DFT results

Compound & Symmetry & Case & Functional & Bond length r(N–O) in the defect centre [Å] \\
\hline
monoclinic zirconium(IV) oxide & No. 14 & (Y$_{Zr}$–N$_{O}$) defect complex, defect charge +1, O site with CN = 3, C1 point symmetry & RPBE at r2SCAN's lattice & 1.395 \\